Computed values

DFT-r2SCAN gives KZnBr3·2H2O (P21/c) a C11 of 25.6 GPa, a C12 of 9.7 GPa, a C13 of 7.8 GPa, a C22 of 23.2 GPa, a C23 of 9.8 GPa and a C33 of 22.8 GPa.
DFT-r2SCAN predicts that Li1 O2 Sm1 (P2_1/c, monoclinic) has a C11 of 243 GPa, a C12 of 90.2 GPa, a C13 of 53.0 GPa, a C22 of 284 GPa, a C23 of 86.5 GPa and a C33 of 158 GPa.
DFT-r2SCAN predicts that Cr1 Sn3 V12 (Pmmm, orthorhombic) has a C11 of 263 GPa, a C12 of 59.9 GPa, a C13 of 74.3 GPa, a C22 of 224 GPa, a C23 of 71.6 GPa and a C33 of 260 GPa.
r2SCAN+rVV10 predicts that As4 Ca1 Hf1 La2 (P2/m, monoclinic) has a C11 of 142 GPa, a C12 of 39.7 GPa, a C13 of 54.1 GPa, a C22 of 136 GPa, a C23 of 52.8 GPa and a C33 of 125 GPa.
DFT-r2SCAN gives Mo3 N1 Pt1 (Pm-3m, cubic) a C11 of 590 GPa, a C12 of 158 GPa and a C44 of 129 GPa.
DFT-r2SCAN gives Ru3 Y2 Zn1 (R-3m, rhombohedral) a C11 of 223 GPa, a C12 of 138 GPa, a C13 of 89.3 GPa, a C33 of 216 GPa, a C44 of 35.1 GPa and a C14 of 8.7 GPa.
DFT-r2SCAN gives NdPt2Si2 (P4/nmm) a C11 of 250 GPa, a C12 of 86.1 GPa, a C13 of 135 GPa, a C33 of 243 GPa, a C44 of 79.0 GPa and a C66 of 23.3 GPa.
DFT-r2SCAN gives Ce1 O6 Se2 (P2_1/c, monoclinic) a C11 of 123 GPa, a C12 of 34.4 GPa, a C13 of 22.8 GPa, a C22 of 87.8 GPa, a C23 of 29.4 GPa and a C33 of 48.3 GPa.
DFT-r2SCAN gives La3Au2Sn4 (C2/m) a C11 of 110 GPa, a C12 of 41.9 GPa, a C13 of 35.9 GPa, a C22 of 126 GPa, a C23 of 68.1 GPa and a C33 of 105 GPa.
r2SCAN+rVV10 gives C6H6KLiO7 (P-1, triclinic) a C11 of 74.6 GPa, a C12 of 48.4 GPa, a C13 of 13.6 GPa, a C22 of 63.3 GPa, a C23 of 16.5 GPa and a C33 of 40.5 GPa.
DFT-r2SCAN gives Ba2 O10 Ru3 (C2/m, monoclinic) a C46 of -19.2 GPa.
DFT-r2SCAN gives Au1 Rh1 Se4 (P2/m, monoclinic) a C11 of 78.8 GPa, a C12 of 39.3 GPa, a C13 of 13.3 GPa, a C22 of 157 GPa, a C23 of 33.7 GPa and a C33 of 88.4 GPa.
DFT-r2SCAN gives B3 Ba1 Li1 S6 (Cc, monoclinic) a C44 of 6.7 GPa, a C55 of 6.0 GPa, a C66 of 17.6 GPa, a C15 of 6.6 GPa, a C25 of 0.5 GPa and a C35 of 0.0 GPa.
DFT-r2SCAN predicts that aluminum selenite (Al2(SeO3)3) (P6_3/m, hexagonal) has a C11 of 58.1 GPa, a C12 of 31.0 GPa, a C13 of 13.6 GPa, a C33 of 185 GPa and a C44 of 31.8 GPa.
DFT-r2SCAN gives C4 Os1 Sc3 (Immm, orthorhombic) a C11 of 265 GPa, a C12 of 150 GPa, a C13 of 96.9 GPa, a C22 of 429 GPa, a C23 of 146 GPa and a C33 of 412 GPa.
r2SCAN+rVV10 predicts that Mn2 Ta1 Te6 (C2/m, monoclinic) has a C46 of 8.9 GPa.